At the rev-vdW-DF2 level, adsorbed CHCC → adsorbed CCC + adsorbed H on θ-CuAl₂(101) with Al/Cu termination (remark: not checked against measurements; the surface itself rearranges) shows a reaction energy with each species adsorbed separately of 0.69 eV. According to RPBE//r2SCAN+rVV10, the etch step *OH + *OH → *O + H2O(g) (H2O forming from OH and a neighbouring OH; once the site has reacted with 2 HCl) on clean RuO₂(110) surface (1.18 nm² slab cell) (remark: not checked against measurements; its electronic state is in doubt; other bonds change too; r2SCAN+rVV10's magnetism here may be an artefact; the initial surface may have a lower form) has a ΔE_rxn (separated products, best site found) of 1.07 eV. According to RPBE//rev-vdW-DF2, the reaction Ir(MeCp)(cod)* + O* → Ir(cyclo[CCH2CH2CHCHCH2CH2CH])(MeCp)* + OH* on Ir(100) (cod: 1,5-cyclooctadiene) (remark: this method puts whole depositions too far uphill; an adsorbate's ring lies on the surface, and has nearly left its metal) has a reaction energy with each species adsorbed separately of -2.07 eV. According to optB88-vdW//rev-vdW-DF2, the reaction Zr(CH3C(CH2)CH3)I3* → ZrI3* + CH3C(CH2)CH3* on Al-terminated D023-ZrAl3(110) (remark: this method puts whole depositions too far uphill) has a reaction energy with each species adsorbed separately of 0.21 eV.